Within r2SCAN+U, MnCr2WO8 [Cmmm] is found to have an electron DOS effective mass of 1.7 mₑ, a NC (300 K) of 5.6e+19 per cm³, a spacing of the two lowest conduction bands in the spin channel of the CBM of 0.15 eV, a hole effective mass of 4.3 mₑ, a hole DOS effective mass of 6.3 mₑ and a VB effective density of states at 300 K of 3.9e+20 per cm³.
Nd4Cu(TeO3)5Cl3 [C2] was studied in r2SCAN shifted to the HSE06 gap (remark: 4f levels left out), where its photon energy at which the direct absorption coefficient reaches 1 μm⁻¹ equals 3.09 eV, its calculated absorption onset energy minus bandgap equals 0.10 eV, its photon energy at which the direct absorption coefficient reaches 10 μm⁻¹ equals 5.60 eV, its optical absorption coefficient for vertical transitions at a wavelength of 589 nm equals 0.00 per μm and its ideal PCE at 0.5 μm absorber thickness (direct transitions only) equals 3.2 %.
ScPd3Zn2 [Cmmm] was studied in r²SCAN, where its electric field gradient Vzz at Sc equals -1.31 ×10²¹ V/m², its Sc-site field-gradient asymmetry parameter equals 0.17, its magnitude of the Sc quadrupole coupling constant equals 6.97 MHz, its highest zero-field quadrupole resonance frequency of the Sc nuclei equals 1.49 MHz, its electric field gradient Vzz at Zn equals -1.38 ×10²¹ V/m² and its Zn-site field-gradient asymmetry parameter equals 0.76.
Within r²SCAN, ScSbO3 [R3m] is found to have a hole effective mass in the ab plane of 1.6 mₑ and a mh* along c of 12 mₑ.